Computed values

Formula & Symmetry & Method & Result \\
\hline
Zr6OS & R-3 & r2SCAN & average Bader volume of Zr 21.4 Å3; average Bader volume of O 10.3 Å3; average Bader volume of S 20.3 Å3 \\
Ce2Hf2O5Se2 & I4/mmm & r2SCAN & electron mass m* in the basal (ab) plane 0.84 m_e \\
Sc$_3$TiCu$_2$ & P4mm & r2SCAN & 3d-projected electron count per Sc site in the occupied bands 1.9; occupied Sc 3d band center relative to the Fermi level -1.38 eV; 3d-projected electron count per Ti site in the occupied bands 2.9; occupied Ti 3d band center relative to the Fermi level -1.40 eV; 3d-projected electron count per Cu site in the occupied bands 9.7; occupied Cu 3d band center relative to the Fermi level -3.43 eV \\
TiFeIr$_4$Zn$_2$ & P4/mmm & r2SCAN & 3d-projected electron count per Zn site in the occupied bands 9.9; occupied Zn 3d band center relative to the Fermi level -7.15 eV \\